Simulation summary

Calculations on magnesium diffusing by the vacancy mechanism in orthorhombic dimolybdenum carbide [Pbcn, No. 60] (substituting for Mo, with an Mo vacancy partner, cell setting a < c < b, rich conditions bounded by the elemental phases or by spontaneous vacancy formation, other compounds neglected) with RPBE on r2SCAN geometries (remark: the same calculation in r2SCAN missed its lab check; diffusion in real samples may be far faster) yield a Q with thermal equilibrium vacancies (Mo-rich limit) of 5.03 eV and a Q with thermal equilibrium vacancies (C-rich limit) of 4.76 eV.
Calculations on Ca migration by the vacancy mechanism in Cu [Fm-3m] (on Cu's site, paired with a vacancy of Cu) with DFT (r2SCAN) (remark: this method missed its lab check on differences between solutes) yield a Q with thermal equilibrium vacancies of 1.34 eV and a diffusion activation energy at constant vacancy concentration of 0.18 eV.
With PBEsol on r2SCAN geometries, we obtain for gallium diffusing by the vacancy mechanism in cubic aluminum [Fm-3m, No. 225] (on the Al sublattice, in a pair with one Al vacancy) (remark: the same calculation in r2SCAN missed its lab check on differences between solutes) a Q with thermal equilibrium vacancies of 1.26 eV and a diffusion activation energy at constant vacancy concentration of 0.57 eV.
Calculations on yttrium diffusing by the vacancy mechanism in cubic scandium trialuminide [Pm-3m, No. 221] (solute Y substituted for Al plus an Al vacancy as the starting pair, whose minimum-energy configuration has Y on the Sc site, rich conditions bounded by the pure elements or by vacancies forming spontaneously, ignoring competing phases) with PBEsol on r2SCAN geometries (remark: the same calculation in r2SCAN missed its lab check; diffusion in real samples may be far faster) yield a Q with thermal equilibrium vacancies (Al-rich limit) of 2.44 eV and a Q with thermal equilibrium vacancies (Sc-rich limit) of 1.81 eV.